{"compound": "V_O with added S near the a-Al2O3/a-InGaZnO4 interface", "system": "in the amorphous Al2O3, 5.1 Å away from interface 1", "method": "TASK", "remark": "one site in one model; a metastable level in HSE06; the glass itself may hold the carrier; the same calculation in HSE06 missed its lab check", "transition level above valence band of amorphous InGaZnO4 (+1/0) [eV]": 0.30}
{"compound": "near-interface C_O in an a-SiO2/a-InGaZnO4 stack", "system": "in the amorphous InGaZnO4, 1.7 Å away from interface 1", "method": "HSE06", "remark": "one site in one model; one charge is only metastable; the glass itself may hold the carrier; this method missed its lab check", "transition level above valence band of amorphous InGaZnO4 (0/-1) [eV]": 2.79, "transition level above valence band of amorphous InGaZnO4 (-1/-2) [eV]": 3.15}
{"compound": "near-interface Ga_Hf in an a-HfO2/a-InGaZnO4 stack", "system": "0.6 Å deep in the a-HfO2 layer measured from interface 2, bonded to 8 O", "method": "HISS", "remark": "one site in one model; involves a charge at which the stack's own anions bond to each other; the same calculation in HSE06 missed its lab check", "transition level above valence band of amorphous InGaZnO4 (+1/-1) [eV]": 2.04}